First-principles data

We ran DFT (LDA) on YAl4BN6 (P3m1) (at 6 GPa) and found that its electron band mass is 1.81 mₑ. We ran SevenNet-l3i5+D3(BJ) (machine-learned potential) on hexagonal barium hydride and found that its energy relative to the Pnma phase is 19.71 meV/atom.